- Tm2CdGe2 in P4/mbm: PBEsol, harmonic PBEsol average force constant of germanium 127 N/m
- AlGeNd in No. 109: PBEsol, harmonic PBEsol average force constant of germanium 139 N/m